Simulation summary

[TASK] N on C's site with added H near the interface of nitrided SiO2 on the polar faces of 4H-SiC, 6.4 Å into the 4H-SiC from interface 1 (4H-SiC Si face (0001), SiO2 nitrided) (remark: one site in one model; shallow levels aren't counted; its depth differs with its charge): equilibrium charge state for E_F = E_VBM of 4H-SiC = 2 e, equilibrium charge state at E_F = E_C in 4H-SiC = 0.00 e